Simulation summary

With transition-state theory on optB88-vdW//r²SCAN+rVV10 (no better than guessing on published processes), we obtain for the initial uptake of HfCl4 after the inhibitor benzotriazole (100 Pa; a layer with a one-molecule gap in each cell wherever it stays) on bare Cu(111) vs. a-SiO2 (4.1 OH/nm²) (precursor pressure of 10 Pa) (remark: r2SCAN+rVV10 missed its lab check on sticking probabilities; first steps on ideal surfaces, not a film's selectivity; one patch of a glass that a learned potential made; the limits are for a further step that takes 1 s or no time; the slab has a lower form; this approach missed its lab check on selectivity; uptake on Cu(111) may be too high; uptake on SiO2 may be too low) a lower limit of log10 of the uptake-rate ratio Cu(111)/SiO2 at 150 °C of -14.0, a lower limit of log10 of the uptake-rate ratio Cu(111)/SiO2 at 250 °C of -14.4, a lower limit of log10 of the uptake-rate ratio Cu(111)/SiO2 at 350 °C of -12.1, an upper bound of log_10(r_Cu(111)/r_SiO2), r = uptake rate, at 150 °C of 0.0, an upper bound of log_10(r_Cu(111)/r_SiO2), r = uptake rate, at 250 °C of -3.3 and an upper bound of log_10(r_Cu(111)/r_SiO2), r = uptake rate, at 350 °C of -2.7.